| formula | symmetry | theory | total energy with respect to the C2/m configuration with 57% unlike-atom pairs [meV/atom] |
|---|---|---|---|
| YScInN3 | Imm2 | SevenNet-0 (machine-learned potential) | -1.139 |